Relaxed structures from a DFT study of these cases, among others:
- the reaction O(surface) + 2 HF(g) → 2 F(surface) + H2O(g) on a rearranged form of fluorinated α-Al2O3(1-102), with terminal F and bridging F, after replacing 0.8 O per nm² by 2 F each
- the reaction O(surface) + F2(g) → 2 F(surface) + 1/2 O2(g) on a rearranged form of fluorinated α-Al2O3(1-102), with terminal F and bridging F, after replacing 0.8 O per nm² by 2 F each
- the removal of one surface atom as AlF3(g) on a rearranged form of fluorinated α-Al2O3(1-102), with terminal F and bridging F, after replacing 0.8 O per nm² by 2 F each
- the reaction O(surface) + 2 HF(g) → 2 F(surface) + H2O(g) on a rearranged form of fluorinated α-Al2O3(1-102), with terminal F and bridging F, after replacing 1.6 O per nm² by 2 F each
- the reaction O(surface) + F2(g) → 2 F(surface) + 1/2 O2(g) on a rearranged form of fluorinated α-Al2O3(1-102), with terminal F and bridging F, after replacing 1.6 O per nm² by 2 F each
- the removal of one surface atom as AlF3(g) on a rearranged form of fluorinated α-Al2O3(1-102), with terminal F and bridging F, after replacing 1.6 O per nm² by 2 F each
- the reaction O(surface) + 2 HF(g) → 2 F(surface) + H2O(g) on a rearranged form of fluorinated α-Al2O3(1-102), with terminal F and bridging F, after replacing 2.5 O per nm² by 2 F each
- the reaction O(surface) + F2(g) → 2 F(surface) + 1/2 O2(g) on a rearranged form of fluorinated α-Al2O3(1-102), with terminal F and bridging F, after replacing 2.5 O per nm² by 2 F each

They can include metastable forms and reference structures, such as a clean host or a free molecule. Learned potentials proposed many of the starting structures, and made any amorphous part.

The surface at one coverage (Al60F42O69), relaxed in r2SCAN+rVV10 with the first 60 atoms held:
171
Lattice="10.7983 0 0 0.6738 11.2722 0 0 0 31" pbc="T T F"
F 8.85 0.266 2
F 0.411 1.904 2.001
F 4.666 2.52 2.001
F 7.025 4.159 2.001
F 0.482 4.775 2.001
F 2.84 6.413 2.001
F 7.095 7.029 2
F 9.453 8.667 2.001
F 2.911 9.284 2.001
F 5.269 10.922 2.001
F 1.98 0.335 3.452
F 6.678 0.714 3.452
F 8.594 2.59 3.452
F 2.493 2.968 3.452
F 4.409 4.844 3.452
F 9.107 5.222 3.452
F 11.023 7.099 3.452
F 4.922 7.477 3.452
F 6.838 9.353 3.452
F 0.738 9.731 3.452
Al 8.525 0.551 3.565
Al 0.829 1.789 3.566
Al 4.34 2.805 3.566
Al 7.442 4.043 3.565
Al 10.954 5.06 3.566
Al 3.258 6.297 3.566
Al 6.769 7.314 3.565
Al 9.871 8.552 3.565
Al 2.585 9.569 3.565
Al 5.686 10.806 3.566
O 10.213 0.896 4.395
O 4.372 1.134 4.395
O 6.029 3.15 4.395
O 10.986 3.389 4.395
O 1.844 5.405 4.395
O 6.802 5.643 4.395
O 8.458 7.659 4.395
O 2.617 7.898 4.395
O 4.273 9.914 4.395
O 9.231 10.152 4.395
Al 2.865 0.33 5.176
Al 6.187 1.45 5.176
Al 9.479 2.585 5.176
Al 2.002 3.704 5.176
Al 5.295 4.839 5.176
Al 8.616 5.959 5.176
Al 1.11 7.094 5.176
Al 4.431 8.213 5.176
Al 7.724 9.348 5.176
Al 11.045 10.468 5.176
O 8.004 1.367 5.489
O 1.796 1.802 5.488
O 3.819 3.622 5.489
O 8.411 4.057 5.489
O 10.433 5.876 5.489
O 4.226 6.311 5.488
O 6.248 8.13 5.489
O 10.84 8.565 5.488
O 2.063 10.385 5.489
O 6.655 10.82 5.489
O 5.91 4.403 6.84
O 7.921 6.245 6.845
O 5.489 1.718 6.852
O 10.09 2.145 6.853
O 1.302 3.981 6.85
O 1.731 6.675 6.855
O 3.737 8.497 6.856
O 8.337 8.922 6.852
O 10.352 10.739 6.857
O 4.152 11.179 6.854
Al 8.585 0.931 7.193
Al 1.105 2.062 7.192
Al 4.404 3.181 7.199
Al 7.719 4.296 7.198
Al 11.013 5.433 7.187
Al 3.553 6.557 7.194
Al 6.83 7.692 7.189
Al 10.151 8.804 7.188
Al 2.655 9.953 7.194
Al 5.973 11.075 7.192
O 7.098 0.086 7.914
O 1.232 0.351 7.926
O 2.904 2.349 7.918
O 7.844 2.587 7.92
O 9.528 4.583 7.867
O 3.644 4.847 7.862
O 5.347 6.861 7.901
O 10.279 7.111 7.914
O 1.163 9.118 7.936
O 6.091 9.371 7.925
Al 3.049 0.655 8.627
Al 9.64 2.911 8.639
Al 2.188 4.034 8.637
Al 5.474 5.129 8.609
Al 8.758 6.249 8.613
Al 1.315 7.392 8.616
Al 4.594 8.527 8.644
Al 7.885 9.658 8.626
Al 11.213 10.789 8.625
Al 6.34 1.779 8.652
O 4.85 0.532 8.993
O 9.457 0.957 8.985
O 0.662 2.802 8.98
O 5.246 3.207 8.974
O 7.275 5.039 8.96
O 1.083 5.487 8.98
O 3.117 7.313 9.01
O 7.711 7.75 8.985
O 9.706 9.562 8.982
O 3.517 10.005 8.985
O 4.721 5.371 10.201
O 9.335 5.776 10.23
O 6.941 1.26 10.334
O 8.97 3.131 10.343
O 0.596 7.67 10.338
O 5.22 8.126 10.337
O 2.363 0.908 10.351
O 2.741 3.597 10.358
O 7.243 9.91 10.385
O 0.994 10.359 10.389
Al 8.728 1.271 10.631
Al 1.287 2.367 10.629
Al 11.04 5.741 10.591
Al 10.308 9.143 10.62
Al 5.461 0.146 10.673
Al 3.869 6.804 10.685
Al 7.03 7.971 10.66
Al 2.852 10.314 10.653
Al 4.696 3.644 10.758
Al 7.848 4.697 10.752
F 7.064 6.33 11.243
O 10.587 1.592 11.437
O 6.432 3.735 11.358
O 0.526 4.114 11.437
O 2.232 6.104 11.432
O 2.961 8.671 11.43
O 4.767 1.797 11.511
O 8.876 8.33 11.509
O 4.656 10.601 11.481
O 9.603 10.821 11.457
Al 1.591 7.708 11.966
Al 2.247 4.398 12.081
Al 8.143 9.947 12.129
Al 9.868 3.204 12.187
Al 11.307 11.227 12.195
Al 3.345 0.946 12.292
Al 6.437 2.258 12.303
Al 4.67 8.864 12.261
F 8.277 1.932 12.389
F 2.122 2.405 12.4
F 3.94 4.192 12.44
F 8.714 4.524 12.368
F 10.69 6.585 12.409
F 4.517 7.04 12.381
F 6.56 8.744 12.403
F 11.203 9.015 12.441
F 2.323 11.056 12.405
F 6.418 0.04 12.502
Al 9.289 7.614 13.218
F 8.035 6.687 13.694
F 1.966 7.495 13.721
F 8.798 9.302 13.694
F 10.234 0.007 13.788
F 10.401 3.11 13.755
F 1.655 4.961 13.761
F 4.325 9.24 13.828
F 3.637 0.872 13.896
F 6.191 2.407 13.913
F 10.424 7.188 14.634
Al 1.164 6.332 14.737
F 1.585 6.133 16.281

The surface at one coverage (Al60F42O69), relaxed in r2SCAN+rVV10 with the first 60 atoms held:
171
Lattice="10.7983 0 0 0.6738 11.2722 0 0 0 31" pbc="T T F"
F 8.85 0.266 2
F 0.411 1.904 2.001
F 4.666 2.52 2.001
F 7.025 4.159 2.001
F 0.482 4.775 2.001
F 2.84 6.413 2.001
F 7.095 7.029 2
F 9.453 8.667 2.001
F 2.911 9.284 2.001
F 5.269 10.922 2.001
F 1.98 0.335 3.452
F 6.678 0.714 3.452
F 8.594 2.59 3.452
F 2.493 2.968 3.452
F 4.409 4.844 3.452
F 9.107 5.222 3.452
F 11.023 7.099 3.452
F 4.922 7.477 3.452
F 6.838 9.353 3.452
F 0.738 9.731 3.452
Al 8.525 0.551 3.565
Al 0.829 1.789 3.566
Al 4.34 2.805 3.566
Al 7.442 4.043 3.565
Al 10.954 5.06 3.566
Al 3.258 6.297 3.566
Al 6.769 7.314 3.565
Al 9.871 8.552 3.565
Al 2.585 9.569 3.565
Al 5.686 10.806 3.566
O 10.213 0.896 4.395
O 4.372 1.134 4.395
O 6.029 3.15 4.395
O 10.986 3.389 4.395
O 1.844 5.405 4.395
O 6.802 5.643 4.395
O 8.458 7.659 4.395
O 2.617 7.898 4.395
O 4.273 9.914 4.395
O 9.231 10.152 4.395
Al 2.865 0.33 5.176
Al 6.187 1.45 5.176
Al 9.479 2.585 5.176
Al 2.002 3.704 5.176
Al 5.295 4.839 5.176
Al 8.616 5.959 5.176
Al 1.11 7.094 5.176
Al 4.431 8.213 5.176
Al 7.724 9.348 5.176
Al 11.045 10.468 5.176
O 8.004 1.367 5.489
O 1.796 1.802 5.488
O 3.819 3.622 5.489
O 8.411 4.057 5.489
O 10.433 5.876 5.489
O 4.226 6.311 5.488
O 6.248 8.13 5.489
O 10.84 8.565 5.488
O 2.063 10.385 5.489
O 6.655 10.82 5.489
O 5.478 1.733 6.848
O 3.736 8.483 6.85
O 8.345 8.908 6.848
O 4.15 11.18 6.845
O 10.095 2.15 6.85
O 1.303 3.99 6.858
O 5.907 4.407 6.853
O 7.92 6.234 6.85
O 1.726 6.668 6.867
O 10.36 10.741 6.855
Al 8.584 0.924 7.185
Al 1.104 2.067 7.191
Al 4.392 3.196 7.202
Al 7.722 4.304 7.196
Al 11.012 5.447 7.199
Al 3.548 6.564 7.199
Al 6.835 7.687 7.193
Al 10.159 8.802 7.193
Al 2.658 9.935 7.185
Al 5.969 11.057 7.189
O 7.093 0.071 7.857
O 1.236 0.359 7.93
O 2.897 2.362 7.93
O 7.848 2.598 7.904
O 9.528 4.588 7.881
O 3.644 4.853 7.881
O 5.351 6.853 7.91
O 10.283 7.109 7.92
O 1.17 9.114 7.936
O 6.085 9.351 7.897
Al 3.045 0.654 8.604
Al 6.326 1.777 8.595
Al 9.628 2.908 8.633
Al 2.172 4.062 8.644
Al 5.477 5.138 8.628
Al 8.773 6.259 8.623
Al 7.885 9.65 8.611
Al 11.21 10.784 8.624
Al 1.313 7.393 8.658
Al 4.622 8.504 8.657
O 3.526 9.987 8.946
O 4.825 0.537 8.978
O 9.459 0.974 8.978
O 0.648 2.827 8.984
O 5.252 3.213 8.999
O 7.283 5.038 8.992
O 1.077 5.5 9.038
O 3.127 7.312 9.022
O 7.721 7.733 8.996
O 9.718 9.565 8.976
O 6.921 1.268 10.187
O 4.745 5.354 10.24
O 9.362 5.78 10.248
O 7.199 9.905 10.281
O 2.342 0.927 10.352
O 8.951 3.127 10.384
O 2.733 3.592 10.382
O 0.585 7.706 10.363
O 5.227 8.115 10.366
O 1.047 10.387 10.361
Al 5.542 0.121 10.637
Al 8.62 1.251 10.581
Al 1.263 2.403 10.614
Al 2.869 10.205 10.584
Al 11.05 5.81 10.717
Al 3.875 6.808 10.718
Al 7.116 8.028 10.732
Al 10.206 9.089 10.657
Al 4.704 3.606 10.753
Al 7.908 4.773 10.751
F 6.467 3.805 11.336
F 7.102 6.335 11.308
O 10.644 1.61 11.447
O 2.291 6.105 11.441
O 4.569 10.601 11.398
O 9.635 10.863 11.386
O 0.534 4.09 11.537
O 8.778 8.495 11.543
O 2.93 8.639 11.471
O 4.699 1.881 11.563
Al 11.361 11.157 12.016
Al 3.19 0.914 12.058
Al 9.838 3.182 12.107
Al 2.316 4.419 12.064
Al 1.52 7.682 12.092
Al 4.678 8.871 12.246
Al 8.145 10.061 12.196
O 6.205 0 12.348
F 8.326 1.753 12.411
F 4.035 4.173 12.427
F 8.685 4.49 12.403
F 10.903 6.558 12.417
F 4.522 7.055 12.436
F 6.518 8.722 12.444
F 2.16 2.374 12.466
F 11.284 9.214 12.451
F 2.345 11.133 12.495
Al 5.6 1.405 13.086
F 10.273 0.29 13.679
F 4.003 0.999 13.715
F 9.832 2.72 13.83
F 1.945 4.783 13.777
F 2.008 7.481 13.809
F 4.329 9.409 13.783
F 8.717 10.72 13.821
Al 8.751 1.154 14.164
F 6.745 1.954 14.198
Al 2.026 6.128 14.936
F 3.491 6.023 15.644
F 8.743 1.211 15.794
F 0.614 6.131 15.752

The surface at one coverage (Al60F44O68), relaxed in r2SCAN+rVV10 with the first 60 atoms held:
172
Lattice="10.7983 0 0 0.6738 11.2722 0 0 0 31" pbc="T T F"
F 8.85 0.266 2
F 0.411 1.904 2.001
F 4.666 2.52 2.001
F 7.025 4.159 2.001
F 0.482 4.775 2.001
F 2.84 6.413 2.001
F 7.095 7.029 2
F 9.453 8.667 2.001
F 2.911 9.284 2.001
F 5.269 10.922 2.001
F 1.98 0.335 3.452
F 6.678 0.714 3.452
F 8.594 2.59 3.452
F 2.493 2.968 3.452
F 4.409 4.844 3.452
F 9.107 5.222 3.452
F 11.023 7.099 3.452
F 4.922 7.477 3.452
F 6.838 9.353 3.452
F 0.738 9.731 3.452
Al 8.525 0.551 3.565
Al 0.829 1.789 3.566
Al 4.34 2.805 3.566
Al 7.442 4.043 3.565
Al 10.954 5.06 3.566
Al 3.258 6.297 3.566
Al 6.769 7.314 3.565
Al 9.871 8.552 3.565
Al 2.585 9.569 3.565
Al 5.686 10.806 3.566
O 10.213 0.896 4.395
O 4.372 1.134 4.395
O 6.029 3.15 4.395
O 10.986 3.389 4.395
O 1.844 5.405 4.395
O 6.802 5.643 4.395
O 8.458 7.659 4.395
O 2.617 7.898 4.395
O 4.273 9.914 4.395
O 9.231 10.152 4.395
Al 2.865 0.33 5.176
Al 6.187 1.45 5.176
Al 9.479 2.585 5.176
Al 2.002 3.704 5.176
Al 5.295 4.839 5.176
Al 8.616 5.959 5.176
Al 1.11 7.094 5.176
Al 4.431 8.213 5.176
Al 7.724 9.348 5.176
Al 11.045 10.468 5.176
O 8.004 1.367 5.489
O 1.796 1.802 5.488
O 3.819 3.622 5.489
O 8.411 4.057 5.489
O 10.433 5.876 5.489
O 4.226 6.311 5.488
O 6.248 8.13 5.489
O 10.84 8.565 5.488
O 2.063 10.385 5.489
O 6.655 10.82 5.489
O 5.913 4.392 6.84
O 7.919 6.234 6.84
O 8.344 8.917 6.843
O 5.477 1.735 6.852
O 10.098 2.149 6.852
O 1.316 3.988 6.858
O 1.729 6.667 6.863
O 3.735 8.486 6.855
O 10.362 10.746 6.856
O 4.146 11.178 6.852
Al 8.588 0.929 7.196
Al 1.104 2.057 7.197
Al 4.38 3.174 7.191
Al 7.745 4.294 7.191
Al 11.016 5.439 7.197
Al 3.542 6.568 7.197
Al 6.842 7.695 7.189
Al 10.157 8.815 7.195
Al 2.647 9.946 7.195
Al 5.965 11.066 7.195
O 7.088 0.076 7.859
O 1.234 0.353 7.942
O 2.904 2.352 7.928
O 7.843 2.596 7.891
O 9.531 4.583 7.869
O 3.664 4.858 7.909
O 5.348 6.843 7.903
O 10.283 7.113 7.911
O 1.166 9.115 7.943
O 6.082 9.359 7.893
Al 5.505 5.113 8.539
Al 3.047 0.647 8.636
Al 6.34 1.772 8.603
Al 9.636 2.899 8.649
Al 2.17 4.04 8.648
Al 8.772 6.264 8.604
Al 4.619 8.522 8.635
Al 7.878 9.667 8.621
Al 11.197 10.798 8.649
Al 1.295 7.389 8.651
O 4.831 0.548 8.993
O 9.45 0.98 9.003
O 0.669 2.809 8.984
O 5.249 3.247 9.013
O 7.272 5.045 8.967
O 1.079 5.49 9.019
O 3.118 7.309 9.015
O 7.699 7.736 8.955
O 9.712 9.571 8.97
O 3.519 9.985 8.967
O 6.937 1.293 10.194
F 4.735 5.457 10.198
O 9.356 5.795 10.218
O 8.968 3.163 10.341
O 5.216 8.096 10.327
O 7.17 9.921 10.298
O 2.336 0.897 10.386
O 2.791 3.578 10.355
O 0.593 7.688 10.359
O 1.02 10.367 10.391
Al 1.251 2.388 10.643
Al 10.221 9.078 10.639
Al 2.854 10.223 10.614
Al 5.549 0.201 10.711
Al 8.625 1.323 10.673
Al 7.948 4.737 10.737
Al 11.037 5.762 10.697
Al 3.779 6.96 10.731
Al 7.093 7.973 10.675
Al 4.713 3.396 10.794
F 6.414 3.865 11.213
F 7.054 6.299 11.248
O 2.31 6.099 11.417
O 8.765 8.421 11.407
O 9.596 10.852 11.434
O 10.636 1.583 11.464
O 4.71 1.754 11.529
O 0.572 4.065 11.471
O 2.923 8.61 11.468
O 4.556 10.558 11.461
Al 2.33 4.405 12.046
Al 3.241 0.884 12.147
Al 1.482 7.652 12.096
Al 8.081 9.954 12.052
Al 11.298 11.166 12.066
Al 9.843 3.158 12.255
F 4.079 4.22 12.297
Al 4.686 8.877 12.295
O 6.309 0.01 12.403
F 8.398 1.947 12.405
F 8.698 4.524 12.379
F 10.904 6.504 12.399
F 4.541 7.046 12.398
F 6.521 8.695 12.407
F 2.223 2.374 12.468
F 11.255 9.174 12.465
F 2.282 11.13 12.56
Al 5.806 1.381 13.339
F 4.103 0.891 13.745
F 10.009 0.163 13.774
F 5.948 2.958 13.757
F 10.401 3.001 13.817
F 2.023 4.791 13.756
F 2.001 7.458 13.794
F 4.335 9.332 13.85
F 8.674 9.828 13.794
F 7.151 0.89 14.63
Al 9.233 11.175 14.731
Al 1.923 6.106 14.937
F 0.429 6.15 15.589
F 3.297 6.071 15.811
F 9.667 10.884 16.264

The surface at one coverage (Al60F44O68), relaxed in r2SCAN+rVV10 with the first 60 atoms held:
172
Lattice="10.7983 0 0 0.6738 11.2722 0 0 0 31" pbc="T T F"
F 8.85 0.266 2
F 0.411 1.904 2.001
F 4.666 2.52 2.001
F 7.025 4.159 2.001
F 0.482 4.775 2.001
F 2.84 6.413 2.001
F 7.095 7.029 2
F 9.453 8.667 2.001
F 2.911 9.284 2.001
F 5.269 10.922 2.001
F 1.98 0.335 3.452
F 6.678 0.714 3.452
F 8.594 2.59 3.452
F 2.493 2.968 3.452
F 4.409 4.844 3.452
F 9.107 5.222 3.452
F 11.023 7.099 3.452
F 4.922 7.477 3.452
F 6.838 9.353 3.452
F 0.738 9.731 3.452
Al 8.525 0.551 3.565
Al 0.829 1.789 3.566
Al 4.34 2.805 3.566
Al 7.442 4.043 3.565
Al 10.954 5.06 3.566
Al 3.258 6.297 3.566
Al 6.769 7.314 3.565
Al 9.871 8.552 3.565
Al 2.585 9.569 3.565
Al 5.686 10.806 3.566
O 10.213 0.896 4.395
O 4.372 1.134 4.395
O 6.029 3.15 4.395
O 10.986 3.389 4.395
O 1.844 5.405 4.395
O 6.802 5.643 4.395
O 8.458 7.659 4.395
O 2.617 7.898 4.395
O 4.273 9.914 4.395
O 9.231 10.152 4.395
Al 2.865 0.33 5.176
Al 6.187 1.45 5.176
Al 9.479 2.585 5.176
Al 2.002 3.704 5.176
Al 5.295 4.839 5.176
Al 8.616 5.959 5.176
Al 1.11 7.094 5.176
Al 4.431 8.213 5.176
Al 7.724 9.348 5.176
Al 11.045 10.468 5.176
O 8.004 1.367 5.489
O 1.796 1.802 5.488
O 3.819 3.622 5.489
O 8.411 4.057 5.489
O 10.433 5.876 5.489
O 4.226 6.311 5.488
O 6.248 8.13 5.489
O 10.84 8.565 5.488
O 2.063 10.385 5.489
O 6.655 10.82 5.489
O 5.484 1.721 6.846
O 10.094 2.144 6.848
O 5.911 4.41 6.843
O 7.921 6.244 6.845
O 1.308 3.988 6.853
O 1.729 6.669 6.862
O 3.731 8.488 6.856
O 8.34 8.916 6.854
O 10.355 10.746 6.856
O 4.15 11.171 6.852
Al 8.578 0.934 7.19
Al 1.11 2.064 7.192
Al 4.405 3.181 7.202
Al 7.721 4.297 7.194
Al 11.015 5.438 7.193
Al 3.549 6.547 7.193
Al 6.834 7.695 7.19
Al 10.153 8.807 7.19
Al 2.647 9.953 7.191
Al 5.971 11.064 7.202
O 7.101 0.069 7.871
O 1.235 0.356 7.922
O 2.906 2.352 7.927
O 7.844 2.591 7.903
O 9.53 4.587 7.866
O 3.648 4.847 7.877
O 5.347 6.855 7.914
O 10.282 7.116 7.913
O 1.161 9.119 7.936
O 6.087 9.353 7.928
Al 3.074 0.653 8.624
Al 6.333 1.751 8.627
Al 9.629 2.901 8.624
Al 2.177 4.051 8.639
Al 5.482 5.115 8.622
Al 8.778 6.254 8.6
Al 1.308 7.387 8.639
Al 4.579 8.516 8.617
Al 7.886 9.677 8.643
Al 11.201 10.819 8.603
O 4.857 0.509 8.987
O 9.452 0.98 9.006
O 0.648 2.816 8.961
O 5.277 3.211 8.974
O 7.292 5.048 8.971
O 1.076 5.498 9.021
O 3.116 7.302 9.022
O 7.713 7.74 8.984
O 9.716 9.571 8.985
O 3.504 9.985 8.971
O 6.959 1.246 10.225
O 4.76 5.328 10.237
O 9.365 5.81 10.228
O 2.303 0.9 10.342
O 8.98 3.17 10.337
O 5.169 8.111 10.339
O 2.71 3.593 10.355
O 0.618 7.708 10.353
O 7.257 9.879 10.391
O 1.01 10.386 10.363
Al 1.249 2.402 10.596
Al 6.982 7.982 10.613
Al 10.362 9.169 10.609
Al 2.84 10.256 10.619
Al 8.637 1.306 10.672
Al 7.935 4.756 10.728
Al 11.048 5.783 10.698
Al 3.848 6.739 10.682
Al 5.541 0.288 10.805
Al 4.752 3.537 10.77
O 4.63 1.822 11.338
F 6.506 3.818 11.287
F 7.124 6.351 11.261
O 10.648 1.592 11.444
O 2.299 6.097 11.444
F 8.919 8.383 11.379
O 4.571 10.585 11.427
O 0.528 4.084 11.495
O 2.92 8.685 11.541
O 9.614 10.828 11.45
Al 3.251 1 12.014
Al 2.323 4.381 12.037
Al 9.806 3.172 12.104
Al 1.52 7.66 12.093
Al 4.708 8.845 12.099
Al 11.315 11.178 12.085
Al 8.118 10.029 12.183
F 6.587 8.554 12.322
F 8.461 1.955 12.398
F 2.152 2.388 12.443
F 4.037 4.147 12.391
F 8.729 4.54 12.391
F 10.898 6.552 12.394
F 4.51 7.088 12.436
F 11.251 9.186 12.429
F 2.305 11.108 12.467
O 6.837 11.187 12.561
F 3.823 0.796 13.696
F 8.642 9.584 13.696
F 10.302 0.285 13.789
F 10.358 2.959 13.809
F 1.969 4.772 13.753
F 1.985 7.472 13.82
F 4.886 9.523 13.77
Al 5.87 11.011 13.998
Al 10.616 1.619 14.918
Al 2.051 6.088 14.927
F 1.438 1.558 15.161
F 6.404 11.151 15.521
F 3.542 6.112 15.585
F 0.665 6.013 15.782
F 9.501 1.625 16.098

The surface at one coverage (Al60F46O67), relaxed in r2SCAN+rVV10 with the first 60 atoms held:
173
Lattice="10.7983 0 0 0.6738 11.2722 0 0 0 31" pbc="T T F"
F 8.85 0.266 2
F 0.411 1.904 2.001
F 4.666 2.52 2.001
F 7.025 4.159 2.001
F 0.482 4.775 2.001
F 2.84 6.413 2.001
F 7.095 7.029 2
F 9.453 8.667 2.001
F 2.911 9.284 2.001
F 5.269 10.922 2.001
F 1.98 0.335 3.452
F 6.678 0.714 3.452
F 8.594 2.59 3.452
F 2.493 2.968 3.452
F 4.409 4.844 3.452
F 9.107 5.222 3.452
F 11.023 7.099 3.452
F 4.922 7.477 3.452
F 6.838 9.353 3.452
F 0.738 9.731 3.452
Al 8.525 0.551 3.565
Al 0.829 1.789 3.566
Al 4.34 2.805 3.566
Al 7.442 4.043 3.565
Al 10.954 5.06 3.566
Al 3.258 6.297 3.566
Al 6.769 7.314 3.565
Al 9.871 8.552 3.565
Al 2.585 9.569 3.565
Al 5.686 10.806 3.566
O 10.213 0.896 4.395
O 4.372 1.134 4.395
O 6.029 3.15 4.395
O 10.986 3.389 4.395
O 1.844 5.405 4.395
O 6.802 5.643 4.395
O 8.458 7.659 4.395
O 2.617 7.898 4.395
O 4.273 9.914 4.395
O 9.231 10.152 4.395
Al 2.865 0.33 5.176
Al 6.187 1.45 5.176
Al 9.479 2.585 5.176
Al 2.002 3.704 5.176
Al 5.295 4.839 5.176
Al 8.616 5.959 5.176
Al 1.11 7.094 5.176
Al 4.431 8.213 5.176
Al 7.724 9.348 5.176
Al 11.045 10.468 5.176
O 8.004 1.367 5.489
O 1.796 1.802 5.488
O 3.819 3.622 5.489
O 8.411 4.057 5.489
O 10.433 5.876 5.489
O 4.226 6.311 5.488
O 6.248 8.13 5.489
O 10.84 8.565 5.488
O 2.063 10.385 5.489
O 6.655 10.82 5.489
O 5.481 1.723 6.848
O 5.915 4.408 6.844
O 7.922 6.245 6.848
O 10.1 2.149 6.857
O 1.304 3.982 6.853
O 1.732 6.675 6.856
O 3.732 8.488 6.861
O 8.331 8.913 6.851
O 10.344 10.744 6.854
O 4.154 11.166 6.856
Al 8.579 0.941 7.194
Al 1.119 2.058 7.2
Al 4.392 3.184 7.201
Al 7.729 4.293 7.197
Al 11.022 5.434 7.187
Al 3.554 6.551 7.195
Al 6.824 7.693 7.189
Al 10.146 8.81 7.183
Al 2.648 9.948 7.2
Al 5.969 11.068 7.197
O 7.092 0.077 7.872
O 1.218 0.336 7.889
O 2.91 2.341 7.909
O 7.848 2.594 7.901
O 9.537 4.589 7.873
O 3.642 4.845 7.873
O 5.347 6.857 7.913
O 10.283 7.121 7.918
O 1.152 9.117 7.941
O 6.083 9.36 7.932
Al 3.055 0.635 8.62
Al 6.335 1.778 8.606
Al 9.678 2.902 8.638
Al 5.48 5.118 8.607
Al 8.771 6.26 8.597
Al 1.319 7.396 8.617
Al 7.864 9.674 8.622
Al 11.198 10.819 8.606
Al 2.173 4.024 8.653
Al 4.582 8.525 8.659
O 4.849 0.526 9.005
O 9.445 0.981 9.007
O 0.692 2.806 9.012
O 5.261 3.215 8.982
O 7.286 5.053 8.973
O 1.083 5.502 8.987
O 3.119 7.297 9.022
O 7.714 7.748 8.995
O 9.684 9.574 8.965
O 3.506 9.977 9.008
O 2.332 0.841 10.249
O 6.939 1.277 10.22
O 4.765 5.35 10.218
O 9.35 5.828 10.231
O 8.963 3.189 10.321
O 2.758 3.607 10.356
O 0.613 7.693 10.37
O 5.215 8.093 10.368
O 7.24 9.913 10.377
O 0.945 10.345 10.374
Al 11.06 5.765 10.606
Al 10.293 9.14 10.568
Al 5.508 0.324 10.738
Al 8.623 1.339 10.658
Al 1.444 2.301 10.688
Al 7.91 4.749 10.72
Al 3.857 6.746 10.671
Al 7.039 7.974 10.657
Al 2.812 10.379 10.689
Al 4.674 3.614 10.764
F 4.698 1.866 11.312
F 6.46 3.822 11.288
F 7.109 6.338 11.308
O 10.67 1.636 11.4
O 2.251 6.097 11.433
F 4.765 10.504 11.369
O 0.471 4.213 11.502
O 8.906 8.386 11.537
O 2.982 8.708 11.456
O 9.598 10.872 11.477
Al 9.846 3.198 12.046
Al 1.635 7.7 12.004
Al 11.32 11.264 12.037
Al 8.092 10.019 12.061
Al 2.237 4.369 12.152
Al 4.691 8.765 12.229
F 6.278 0.014 12.426
F 8.477 1.977 12.375
F 2.024 2.588 12.448
F 3.997 4.182 12.41
F 8.708 4.531 12.392
F 4.498 6.993 12.408
F 6.571 8.678 12.394
F 2.206 10.938 12.388
F 10.714 6.64 12.455
F 11.142 9.025 12.541
Al 9.577 7.939 13.219
F 1.969 7.476 13.724
F 4.449 9.384 13.737
F 8.738 9.488 13.676
F 10.278 0.273 13.76
F 10.359 2.943 13.759
F 1.707 4.992 13.796
F 8.302 6.792 13.859
Al 1.052 6.346 14.803
O 10.415 7.519 14.766
Al 10.273 1.627 14.914
F 10.347 5.157 15.232
Al 9.167 6.419 15.375
F 8.801 1.655 15.617
F 0.874 1.573 15.745
F 1.811 6.337 16.245
F 8.194 6.414 16.666
